DFT results

Li₂SbNbO₆ in R3̄, no. 148, neutral Li vacancy, 40-atom supercell by DFT-PBEsol -> mean outward shift of the defect site's first shell of neighbours 0.102 Å, largest shift of a host atom 0.103 Å
cesium hexafluorobismuthate (CsBiF₆) in R3̄, no. 148, (112̄0) slab, 12.0 Å thick film by DFT-PBE -> electron affinity 6.62 eV
Hf5TiC6 in C2/m, (100) surface, 14.5 Å film by DFT-PBEsol -> surface energy 3.84 J/m²
ordered Ge₀.₅Si₀.₅O₂ in P4̄2₁m, no. 113, neutral Si vacancy, 24-atom supercell by DFT-PBEsol -> mean outward shift of the defect site's first shell of neighbours 0.105 Å, largest shift of a host atom 0.140 Å